DFT results

| crystal | system | method | remark | difference in gas-referenced transition-state energy between the covered and clean surfaces (covered − clean) [eV] |
|---|---|---|---|---|
| reaction Ir(EtCp)(cod)* → Ir(EtCp)* + cod* on Ir(211) precovered with 1.1 (EtCp) per nm² | 1.82 nm² cell, cod: 1,5-cyclooctadiene | rev-vdW-DF2 | this method missed its lab check on clean surfaces' barriers; the layer rearranges into a higher form than its reference, and a lower one may exist; close to its periodic image, so may depend on the cell's size; the search may have missed a lower arrangement of the layer; the clean surface was searched harder than the layer; only an estimate, as no saddle converged | 0.89 |
| the reaction Ru(hfac)2(CO)2* → Ru(hfac)2(CO)* + CO* on Ru(0001) precovered with 5.0 H per nm² | 1.59 nm² cell, hfac: hexafluoroacetylacetonate | RPBE//rev-vdW-DF2 | the search may have missed a lower arrangement of the layer; the top lies below the separated reactants or products | 0.29 |